Compound  Symmetry  System  Functional  Result  measured
lithium metathiogermanate (Li₂GeS₃)  Cmc2₁, no. 36  -  DFT (r2SCAN)  volumetric mass density 2.47 g/cm³; formation energy ΔE_cp relative to the most competing phases -20 meV atom⁻¹; cohesion energy 3.67 eV per atom  -
Ba1 Cd1 S4 Si1  Ama2, no. 40  -  r2SCAN+rVV10  volumetric mass density 3.73 g/cm³; formation energy ΔE_cp relative to the most competing phases 9 meV atom⁻¹; cohesion energy 4.31 eV per atom  -
Al8 Ge1 Sc3  Pmmm, no. 47  non-spin-polarized  DFT (r2SCAN)  volumetric mass density 3.43 g/cm³; cohesion energy 4.18 eV per atom; DOS(E_F) 0.314 per eV per atom  -
Mn2Si  P-62m  -  DFT (r2SCAN)  volumetric mass density 5.86 g/cm³; cohesion energy 4.03 eV per atom; DOS(E_F) 0.353 per eV per atom  Mn2Si (phase not stated): density 6.2 g/cm³ (288 K)
Heusler Ru₂ZrSn  -  -  r2SCAN+rVV10  volumetric mass density 10.37 g/cm³; formation energy ΔE_cp relative to the most competing phases -202 meV atom⁻¹; cohesion energy 6.39 eV per atom  -
As1 Ga3 Se2 Si1 Te1  P3m1, no. 156  -  vdW-DF3-opt2  volumetric mass density 4.89 g/cm³  -
Tl2Ti2GeMoO10  Pna21  -  r2SCAN+U  volumetric mass density 5.49 g/cm³; formation energy ΔE_cp relative to the most competing phases 48 meV atom⁻¹  -
Al1 Bi1 Cd1 Mg1 Te2  R3m, no. 160  -  r2SCAN+rVV10  volumetric mass density 5.61 g/cm³; cohesion energy 2.87 eV per atom  -
B4 P1 Zr3  P6̄m2, no. 187  -  DFT (r2SCAN)  volumetric mass density 5.91 g/cm³; formation energy ΔE_cp relative to the most competing phases 119 meV atom⁻¹; cohesion energy 6.71 eV per atom; DOS(E_F) 0.21 per eV per atom  -
As1 S1 Sc1  P4/nmm, no. 129  -  DFT (r2SCAN)  volumetric mass density 4.62 g/cm³; formation energy ΔE_cp relative to the most competing phases 59 meV atom⁻¹; cohesion energy 4.80 eV per atom; DOS(E_F) 0.08 per eV per atom  -
Ac4As3  Pm-3m  -  r2SCAN+rVV10  volumetric mass density 7.40 g/cm³; formation energy ΔE_cp relative to the most competing phases 85 meV atom⁻¹; cohesion energy 4.94 eV per atom; DOS(E_F) 0.50 per eV per atom  -
titanium sesquioxide (Ti₂O₃)  C2/m, no. 12  -  DFT (r2SCAN)  volumetric mass density 4.54 g/cm³; cohesion energy 6.69 eV per atom; DOS(E_F) 0.341 per eV per atom  Ti2O3 (R-3c): cohesive energy 6.641 eV per atom (heats of formation); Ti2O3 (corundum, R-3c): density 4486 kg/m³ (calculated density)